Calculated properties

Cr1 Ni1 Sb2 (space group P6_3/mmc), using the NiWSb2 cell parameters / SCAN / near-Fermi-level density of states (DOS, window half-width ≈ 0.2 eV) 0.534 states/eV per atom / spin polarisation of the electronic states near the Fermi level -19.32 % / largest local magnetic moment (spin contribution) 3.482 μ_B